Task: estimate the RPBE//rev-vdW-DF2 result for the reaction Ru(Me-amd)(CO)* → Ru(CO)* + Me-amd* on Ru(10-15) (Me-amd: N,N'-dimethylacetamidinate).
Answer: activation barrier from the adsorbed reactant 0.61 eV

Q: What does RPBE//rev-vdW-DF2 give for the elementary step BH2F* + * → BH2* + F* on Mo(110)?
A: The activation barrier from the adsorbed reactant is 0.62 eV and the energy of the transition state relative to the gas-phase reactant is -0.86 eV.

Task: estimate the optB88-vdW//rev-vdW-DF2 result for the reaction CH2NH2* → CHNH2* + H* on Si-terminated ZrSi2(021) (axes c < a < b) (remark: the same calculation in rev-vdW-DF2 missed its lab check).
Answer: activation barrier from the adsorbed reactant 1.27 eV

Task: estimate the r²SCAN+rVV10//rev-vdW-DF2 result for the reaction cyclo[C(CH2CH3)CH2CH2CHCH]* → EtCpH* + H* on Ni/Si-terminated NiSi(010) (axes b < a < c) (EtCpH: 1-ethylcyclopentadiene) (remark: the same calculation in rev-vdW-DF2 missed its lab check).
Answer: activation barrier from the adsorbed reactant 0.44 eV

Q: What does RPBE//rev-vdW-DF2 give for c-C5H5(a) → c-[CCHCHCHCH](a) + H(a) on Rh(111)?
A: The activation barrier from the adsorbed reactant is 1.19 eV.

Task: estimate the optB88-vdW//rev-vdW-DF2 result for the elementary step BHCl* + * → BH* + Cl* on Ni(111) (remark: the same calculation in rev-vdW-DF2 missed its lab check; the saddle has no imaginary mode on a rigid slab).
Answer: activation barrier from the adsorbed reactant 0.44 eV

Q: What does RPBE//rev-vdW-DF2 give for the decomposition of adsorbed SiBr2Cl to adsorbed SiBrCl and adsorbed Br on the silicon-terminated (10-11) face of hexagonal MoSi2 (remark: the surface itself rearranges)?
A: The activation barrier from the adsorbed reactant is 0.11 eV.

Task: estimate the rev-vdW-DF2 result for cyclo[CCCHCHCH]* → CHCHCHCC* on Al-terminated RuAl(100) (remark: this method missed its lab check).
Answer: activation barrier from the adsorbed reactant 1.80 eV

Task: estimate the optB88-vdW//rev-vdW-DF2 result for the reaction Ir(cod)(Cp)* → Ir(cod)* + (Cp)* on Ir(211) (cod: 1,5-cyclooctadiene) (remark: the same calculation in rev-vdW-DF2 missed its lab check; the path may rise further; only an estimate, as no saddle converged).
Answer: activation barrier from the adsorbed reactant 0.57 eV and energy of the transition state relative to the gas-phase reactant -1.68 eV

Q: What does rev-vdW-DF2 give for the reaction SiH2Cl2* → SiH2Cl* + Cl* on Si-terminated C54-TiSi2(111) precovered with 10.3 Cl per nm² (supercell area of 1.36 nm²) (remark: this method missed its lab check on clean surfaces' barriers; the surface itself rearranges; the layer rearranges into a lower form than its reference; an adsorbed state may be short-lived; the layer has a lower arrangement that the search missed; counts from the reactant's rearranged layer; may include a further rebuilding of the surface; only an estimate, as no saddle converged)?
A: The activation barrier from the adsorbed reactant is 3.02 eV and the reverse activation barrier from the separately adsorbed products is 2.86 eV.

Task: estimate the r²SCAN+rVV10//rev-vdW-DF2 result for Al(C2H5)F(a) → AlF(a) + C2H5(a), NiAl(110), Al/Ni termination (remark: the same calculation in rev-vdW-DF2 missed its lab check; the saddle has no imaginary mode on a rigid slab; the top lies below the separated reactants or products).
Answer: activation barrier from the adsorbed reactant 0.85 eV

Task: estimate the RPBE//rev-vdW-DF2 result for the dissociation of adsorbed CH3CH into adsorbed CH3C and H on the N/Ti-terminated TiN(100) surface.
Answer: activation barrier from the adsorbed reactant 1.03 eV

Q: What does RPBE//rev-vdW-DF2 give for Ta(NH3)I* → Ta(NH2)I* + H* on the N-terminated ε-TaN(10-11) surface (remark: the barrier may be too low, as DFT didn't follow the whole path)?
A: The activation barrier from the adsorbed reactant is 0.75 eV.

Task: estimate the RPBE//rev-vdW-DF2 result for cleavage of hydrogen from surface-bound CH3CH2CH, with CH3CH2C and H both staying adsorbed, on Al3Ta(110) terminated by aluminum.
Answer: activation barrier from the adsorbed reactant 1.05 eV

Q: What does rev-vdW-DF2 give for the dissociation of adsorbed OSiO into adsorbed SiO and O on the Al/Co-terminated CoAl(110) surface (remark: this method missed its lab check)?
A: The activation barrier from the adsorbed reactant is 0.47 eV.

Task: estimate the optB88-vdW//rev-vdW-DF2 result for the reaction Al(N(CH3)2)(hfac)* → Al(N(CH3)2)* + hfac* on Al-terminated θ-CuAl2(001) (hfac: hexafluoroacetylacetonate) (remark: the same calculation in rev-vdW-DF2 missed its lab check; the barrier may be too low, as DFT didn't follow the whole path; the barrier may be far too high, as the path may not begin at the reactant's lowest pose).
Answer: activation barrier from the adsorbed reactant 0.97 eV